Computed values

ZrSiO4 in I41/amd, S migration by the vacancy mechanism, zircon-type, on O's site, paired with a vacancy of O, charge 0 / r2SCAN meta-GGA (remark: only the highest hops were relaxed with spin polarisation) / migration energy along at least the [1 1 -1] direction: 3.90 eV